Computed values

We ran r2SCAN+D3(BJ)-ATM on a two-dimensional crystal of OsO2Cl2 (I4/mmm) (2 monolayers) (remark: doubtful) and found that its work function is 7.0 eV.
When a substitutional Si impurity at the Al site (site 2 of 3) in aluminum sulfide (R-3) (1 of 16 replaced) is calculated with HSE06, the lattice constant a is 5.988 Å, the lattice constant c is 17.02 Å, the mean distance from the doped site to its 6 nearest neighbours is 2.400 Å and the change in volume per atom is 0.140 %.